- CuCoNi (space group I4mm): PET-OMat-S (machine-learned potential) lowest optical phonon at the zone centre (negative if imaginary) 158.1 cm⁻¹